monoclinic potassium copper manganese bromide K2Cu2MnBr6 (No. 12)
functional: r2SCAN+U+rVV10 shifted to the HSE06 gap
direct optical absorption onset E_onset at 1 μm⁻¹: 3.24 eV
calculated onset–gap separation (E_onset − E_gap): 0.21 eV
direct optical absorption onset E_onset at 10 μm⁻¹: 3.88 eV
absorption coefficient at 589 nm from direct transitions: 0.00 per μm
ideal PCE at 0.5 μm absorber thickness (direct transitions only): 2.4 %

PdVF6 (P-1)
functional: r2SCAN+U shifted to the HSE06 gap
direct optical absorption onset E_onset at 1 μm⁻¹: 3.26 eV
calculated onset–gap separation (E_onset − E_gap): 0.15 eV
direct optical absorption onset E_onset at 10 μm⁻¹: 3.29 eV
absorption coefficient at 589 nm from direct transitions: 0.00 per μm
ideal PCE at 0.5 μm absorber thickness (direct transitions only): 2.3 %

EuCuTeO6 (P-31c)
functional: r2SCAN shifted to the HSE06 gap
direct optical absorption onset E_onset at 1 μm⁻¹: 2.94 eV
calculated onset–gap separation (E_onset − E_gap): 0.06 eV
direct optical absorption onset E_onset at 10 μm⁻¹: 3.00 eV
absorption coefficient at 589 nm from direct transitions: 0.00 per μm
ideal PCE at 0.5 μm absorber thickness (direct transitions only): 5.3 %

monoclinic HLi2MnO8P2 (No. 4)
functional: r2SCAN+U shifted to the HSE06 gap
direct optical absorption onset E_onset at 1 μm⁻¹: 3.42 eV
calculated onset–gap separation (E_onset − E_gap): 0.03 eV
direct optical absorption onset E_onset at 10 μm⁻¹: 4.09 eV
absorption coefficient at 589 nm from direct transitions: 0.00 per μm
ideal PCE at 0.5 μm absorber thickness (direct transitions only): 1.1 %

monoclinic BGaH3NaO10P2 (No. 15)
functional: r2SCAN shifted to the HSE06 gap
direct optical absorption onset E_onset at 1 μm⁻¹: 7.81 eV
calculated onset–gap separation (E_onset − E_gap): 0.51 eV
direct optical absorption onset E_onset at 10 μm⁻¹: 8.74 eV
absorption coefficient at 589 nm from direct transitions: 0.00 per μm
ideal PCE at 0.5 μm absorber thickness (direct transitions only): 0.0 %

monoclinic Cl2CoF2Na2 (No. 12)
functional: r2SCAN+U shifted to the HSE06 gap
direct optical absorption onset E_onset at 1 μm⁻¹: 5.76 eV
calculated onset–gap separation (E_onset − E_gap): 1.06 eV
direct optical absorption onset E_onset at 10 μm⁻¹: 5.83 eV
absorption coefficient at 589 nm from direct transitions: 0.00 per μm
ideal PCE at 0.5 μm absorber thickness (direct transitions only): 0.0 %

K3CmSb2O6 (P-3m1)
functional: r2SCAN shifted to the HSE06 gap
direct optical absorption onset E_onset at 1 μm⁻¹: 3.95 eV
calculated onset–gap separation (E_onset − E_gap): 0.40 eV
direct optical absorption onset E_onset at 10 μm⁻¹: 4.18 eV
absorption coefficient at 589 nm from direct transitions: 0.00 per μm
ideal PCE at 0.5 μm absorber thickness (direct transitions only): 0.0 %

monoclinic AsClO (No. 14)
functional: r2SCAN+rVV10 shifted to the HSE06 gap
direct optical absorption onset E_onset at 1 μm⁻¹: 3.65 eV
calculated onset–gap separation (E_onset − E_gap): 0.16 eV
direct optical absorption onset E_onset at 10 μm⁻¹: 3.74 eV
absorption coefficient at 589 nm from direct transitions: 0.00 per μm
ideal PCE at 0.5 μm absorber thickness (direct transitions only): 0.7 %

orthorhombic BiO9RhSe3 (No. 19)
functional: r2SCAN shifted to the HSE06 gap
direct optical absorption onset E_onset at 1 μm⁻¹: 3.64 eV
calculated onset–gap separation (E_onset − E_gap): 0.29 eV
direct optical absorption onset E_onset at 10 μm⁻¹: 4.69 eV
absorption coefficient at 589 nm from direct transitions: 0.00 per μm
ideal PCE at 0.5 μm absorber thickness (direct transitions only): 0.8 %

triclinic C14H12MnNO3 (No. 2)
functional: r2SCAN+rVV10 shifted to the HSE06 gap
direct optical absorption onset E_onset at 1 μm⁻¹: 3.88 eV
calculated onset–gap separation (E_onset − E_gap): 0.00 eV
direct optical absorption onset E_onset at 10 μm⁻¹: 3.88 eV
absorption coefficient at 589 nm from direct transitions: 0.00 per μm
ideal PCE at 0.5 μm absorber thickness (direct transitions only): 0.1 %

monoclinic Ho2O5Si (No. 14)
functional: r2SCAN shifted to the HSE06 gap
remark: 4f levels left out
direct optical absorption onset E_onset at 1 μm⁻¹: 6.87 eV
calculated onset–gap separation (E_onset − E_gap): 0.36 eV
direct optical absorption onset E_onset at 10 μm⁻¹: 7.37 eV
absorption coefficient at 589 nm from direct transitions: 0.00 per μm
ideal PCE at 0.5 μm absorber thickness (direct transitions only): 0.0 %

monoclinic Ge2KO6Y (No. 15)
functional: r2SCAN shifted to the HSE06 gap
direct optical absorption onset E_onset at 1 μm⁻¹: 5.80 eV
calculated onset–gap separation (E_onset − E_gap): 0.31 eV
direct optical absorption onset E_onset at 10 μm⁻¹: 6.50 eV
absorption coefficient at 589 nm from direct transitions: 0.00 per μm
ideal PCE at 0.5 μm absorber thickness (direct transitions only): 0.0 %